r2SCAN+rVV10 predicts that SrSn3Se4 in R-3m has a net magnetic moment μ of 0.00 Bohr magnetons per atom. r2SCAN predicts that In3Se2S2 in C2/m has a net magnetic moment μ of 0.00 Bohr magnetons per atom. r2SCAN predicts that YZr2Sn in Fm-3m (remark: the magnetic order is undecided) has a net magnetic moment μ of 0.00 Bohr magnetons per atom. r2SCAN predicts that Nb12GaSn3 in Pmmm has a net magnetic moment μ of 0.00 Bohr magnetons per atom. r2SCAN predicts that Rb2AuI4 in P4/mmm has a net magnetic moment μ of 0.00 Bohr magnetons per atom. r2SCAN gives La2AgZn3 in Fmmm a net magnetic moment μ of 0.00 Bohr magnetons per atom. r2SCAN+rVV10 predicts that Ca2In2S5 in P-3m1 has a net magnetic moment μ of 0.00 Bohr magnetons per atom. HSE06 gives Zr3GeO8 in I-42m a net magnetic moment μ of 0.00 Bohr magnetons per atom. r2SCAN gives MgRh3O6 in P2/m a net magnetic moment μ of 0.04 Bohr magnetons per atom. r2SCAN gives TiNb4In in C2/m (remark: the magnetic order is undecided) a net magnetic moment μ of 0.00 Bohr magnetons per atom. r2SCAN+rVV10 gives Zn4TeSe3 in I-42m a net magnetic moment μ of 0.00 Bohr magnetons per atom. r2SCANh gives defect chalcopyrite CdGa2Te4 a net magnetic moment μ of 0.00 Bohr magnetons per atom. r2SCAN gives B2 HfRh a net magnetic moment μ of 0.00 Bohr magnetons per atom. r2SCAN+rVV10 gives Sr2CuGeSi2 in Fmmm a net magnetic moment μ of 0.00 Bohr magnetons per atom. rev-vdW-DF2 gives BaCu4As2 in R-3m a net magnetic moment μ of 0.00 Bohr magnetons per atom. HSE06+D3 gives Bi3GaTe6 in R3m a net magnetic moment μ of 0.00 Bohr magnetons per atom.